Calculated properties

According to r2SCAN, monoclinic Au2S4Se in #11 has a relative mass taken up as O2 in the first step of 16.0 %.

At the r2SCAN+rVV10 level, tetragonal CuIn2NaTe4 in #82 shows a relative mass taken up as O2 in the first step of 2.3 %.

According to r2SCAN+rVV10, trigonal CuInSe2 in #156 has a relative mass taken up as O2 in the first step of 7.1 %.

At the r2SCAN+rVV10 level, ZnWS4 in I-4 shows a relative mass taken up as O2 in the first step of 12.7 %.

At the r2SCAN+rVV10 level, Cu2Se in C2/m shows a relative mass taken up as O2 in the first step of 3.9 %.

At the r2SCAN level, monoclinic CdS3Te in #14 shows a relative mass taken up as O2 in the first step of 19.0 %.

At the r2SCAN+rVV10 level, trigonal Mo2S3Se in #156 shows a relative mass taken up as O2 in the first step of 4.4 %.

According to r2SCAN+rVV10, tetragonal PbS4W in #88 has a relative mass taken up as O2 in the first step of 9.2 %.

At the r2SCAN+rVV10 level, rhombohedral CuSe in #166 shows a relative mass taken up as O2 in the first step of 5.6 %.

At the r2SCAN+rVV10 level, tetragonal Ag2CuTe4V in #111 shows a relative mass taken up as O2 in the first step of 1.9 %.

At the r2SCAN level, AcRhO3 in Pm-3m shows a relative mass taken up as O2 in the first step of 2.9 %.

At the r2SCAN level, cubic perovskite BaBiO3 shows a relative mass taken up as O2 in the first step of 2.0 %.

According to r2SCAN, monoclinic Hg2S4Se in #5 has a relative mass taken up as O2 in the first step of 5.3 %.

At the r2SCAN level, orthorhombic AcO3Pd in #62 shows a relative mass taken up as O2 in the first step of 3.5 %.